[r²SCAN molecular dynamics] OH-terminated a-InGaZnO4, reconstructed, with 0.9 Br/nm² substituted for OH, recoil ejection of Br from the surface, topmost Br, bonded to 1 surface In atom, initial velocity along the outward normal, 1.16 nm² supercell, T = 0 K (remark: not checked against measurements; it probably comes clear as an ion, and the cost of making it neutral is counted; a learned potential made the glass): outward kinetic energy left to the Br once it has escaped (estimated after a recoil of 4.526 eV) = 0.22 eV
[r²SCAN molecular dynamics] HBr-modified Ge(100) (3.1 HBr nm⁻² added to the bare p(2×2) buckled-dimer surface), recoil ejection of Br from the surface, topmost Br, bonded to 1 surface Ge atom, initial velocity along the outward normal, 1.28 nm² supercell, T = 0 K (remark: not checked against measurements): outward kinetic energy left to the Br once it has escaped (estimated after a recoil of 3.901 eV) = 0.11 eV, outward kinetic energy left to the Br once it has escaped (estimated after a recoil of 4.889 eV) = 1.27 eV
[r²SCAN molecular dynamics] monoclinic HfO2(-111), initially bare, with 0.8 HBr per nm² added, recoil ejection of Br from the surface, 1.31 nm² slab at 0 K, outermost Br launched along the outward normal, 3 bonds to substrate Hf (remark: not checked against measurements): outward kinetic energy left to the Br once it has escaped (estimated after a recoil of 5.902 eV) = 0.41 eV, outward kinetic energy left to the Br once it has escaped (estimated after a recoil of 7.37 eV) = 1.86 eV